Simulation summary

## Sc5As4Te (Immm)
r2SCAN+rVV10 results
plasma frequency along the a axis: 3.22 eV
plasma energy along the b direction: 3.51 eV
ωp,c: 2.48 eV
largest principal value of the plasma frequency tensor: 3.51 eV

## ScBi3O6 (R-3)
r2SCAN+rVV10 results
volume: 15.8 Å3/atom